Computed values

1. Y2Co2RhSi (C2/m): DFT (PBEsol) volume 15.5 Å3/atom
2. tetragonal Ga2ZnSiN4 (I-42m), in the unit cell of ZnIn2SiN4: M06 calculated bandgap 3.23 eV